DFT results

Within r²SCAN+rVV10, one O₂ molecule on unsupported monolayer 1H-MoS₂ with a double S vacancy spanning both faces at the shortest possible distance (dissociated and chemisorbed) (remark: one such state, which may not be the lowest) is found to have a center-of-mass distance from the midplane of the sheet of 0.00 Å, an in-plane separation between the molecular center of mass (COM) and the center of the defect of 0.00 Å, a Bader charge of the molecule's atoms together of -2.04 e, a min. r(O_mol···Mo_sheet) of 2.07 Å, a O-O distance between the molecule's formerly bonded atoms of 2.366 Å and a maximum displacement magnitude u_max among sheet atoms of 0.06 Å.